{"compound": "beta-Mn2O7V2(010) surface", "space_group": "C2/m", "system": "Mn termination above 2 O, from the bulk band edges", "method": "r2SCAN+U", "ionisation energy [eV]": 5.72, "experimental value": "Mn2O7V2 (phase not stated): ionisation energy 5.5 eV (film, UPS)"}